Computed values

At the r2SCAN+rVV10 level, the band of the O-H stretch of weakly hydrogen-bonded OH bonded to Si (the higher in wavenumber of 2 such; 2 modes per cell) at the reacting site after the step O-H* + HfCl4 → O-HfCl3* + HCl on α-cristobalite SiO2(101) slab bearing 4.9 single silanols (≡Si-OH) per square nanometer of surface (1.6 nm² cell) (remark: the product may have lower forms) shows a mean length of the bonds involved in the stretch of 0.963 Å, a Cartesian force constant of the bonded pair projected onto the bond axis of 49.1 eV/Å² and a hydrogen-bond length from H to Cl or O of 2.54 Å.

At the rev-vdW-DF2 level, the band of the N-H stretch of hydrogen-bonded NH2 bonded to two Si (the higher in wavenumber of 2 such; one mode per cell) at the reacting site after the step N-H* + MoCl5 → N-MoCl4* + HCl on β-Si3N4(0001) with 6.0 NH2 and 6.0 NH per nm² (1.5 nm² cell) (remark: the product may have lower forms) shows a mean length of the bonds involved in the stretch of 1.046 Å.

According to PBEsol, the band of the antisymmetric C-H stretch of CH3 bonded to O (the lower in wavenumber of 2 such; 2 modes per cell) at the reacting site after the step Si-H* + Si(nPr)(OMe)3 → Si-Si(nPr)(OMe)2* + MeOH on Si(100)-(2×1) with the dangling bond of each dimer atom saturated by H (1.2 nm² cell) (remark: the product may have lower forms) has a mean length of the bonds involved in the stretch of 1.107 Å.

According to PBEsol, the band of the antisymmetric Mo-F stretch of F bonded to Mo (mixed with the Mo-O stretch of OH bonded to Mo; bend of OH bonded to two Al; the higher in wavenumber of 2 such; one mode per cell) at the reacting site after the step O-MoF5* + H2O → O-MoF4(OH)* + HF (earlier: MoF6 binds at O-H and loses F as HF) on hydroxylated α-Al2O3(0001) surface with 15.3 bridging OH groups per nm² (1.4 nm² cell) (remark: the product may have lower forms) has a mean length of the bonds involved in the stretch of 1.874 Å.

According to rev-vdW-DF2, the band of the Hf-O stretch of O bonded to Hf and Si (mixed with the skeletal bend at Si bonded to three C and O; one mode per cell) at the reacting site after the step O-H* + SiMe3Cl → O-SiMe3* + HCl on OH-covered monoclinic HfO2(-111) (2.3 terminal OH nm⁻², 2.3 bridging OH nm⁻²) (1.3 nm² cell) (remark: the product may have lower forms) has a mean length of the bonds involved in the stretch of 2.013 Å.